MgPdF₄ (space group #65); DFT (r2SCAN); mean Bader basin volume (Mg): 4.6 Å³; mean Bader basin volume (Pd): 14.5 Å³; mean Bader basin volume (F): 14.0 Å³
CrVW₂O₈ (space group #65); r2SCAN+U; gap slope with pressure: -13.8 meV/GPa; calculated gap slope with log volume: 3.32 eV; calculated least direct gap slope with log volume: 3.33 eV; log moment slope with log volume: 0.20; hydrostatic bulk modulus: 240 GPa
LaCo₂B₂N (space group #139); DFT (r2SCAN); field gradient Vzz (La): 1.81 ×10²¹ V/m²; field gradient's asymmetry (La): 0.00; quadrupole coupling size (La): 9.03 MHz; highest NQR line (La): 1.94 MHz; field gradient Vzz (Co): 4.49 ×10²¹ V/m²; field gradient's asymmetry (Co): 0.00
YNi₃As₂ (space group #164); DFT (r2SCAN); electrons per atom (filled shells, Y 4d): 2.3; band centre from the Fermi level (filled shells, Y 4d): -3.06 eV; electrons per atom (filled shells, Ni 3d): 8.9; band centre from the Fermi level (filled shells, Ni 3d): -2.13 eV; electrons per atom (filled shells, As 4s): 1.6; band centre from the Fermi level (filled shells, As 4s): -12.45 eV
Pb3Fe2F12 (space group P-1); r2SCAN+U; hole mass (at 8° from b): 4.8 m_e; hole mass (at 11° from a): 10 m_e; hole mass (at 8° from the normal to the ab plane): 14 m_e
Mn2O3(OH) (space group Pmc21); r2SCAN+U; magnetic moment: 0.0 μB per atom
Sc₈C₃NS₃ (space group #166); DFT (r2SCAN); calculated band gap: 0.0 eV
LaAuGa (space group #44); DFT (r2SCAN); electrons per atom (filled shells, Ga 4s): 1.2; band centre from the Fermi level (filled shells, Ga 4s): -6.32 eV; electrons per atom (filled shells, Ga 4p): 2.3; band centre from the Fermi level (filled shells, Ga 4p): -2.26 eV
CuCoPu₂O₈ (space group #65); r2SCAN+U; volume: 12 Å³ per atom
Cs₃Hg₂PaSe₆ (space group #12); r2SCAN+rVV10; nearest neighbours (Hg–Se): 2.50 Å; nearest neighbours (Pa–Se): 2.65 Å; nearest neighbours (Cs–Se): 3.45 Å
Ag₃Au₅ (space group #25); DFT (r2SCAN); mean Bader charge (Ag): 0.22 e; mean Bader charge (Au): -0.13 e
HfZrP₂ (space group #164); DFT (r2SCAN); states at the Fermi level per eV per atom of its element (Hf 5d): 0.47; states at the Fermi level per eV per atom of its element (Zr 4d): 0.52; states at the Fermi level per eV per atom of its element (P 3p): 0.049